Calculated properties

Within r²SCAN, MgZnTi2O6 (space group R3, rhombohedral) is found to have an E(VB) − E(VB−1) of 0.00 eV.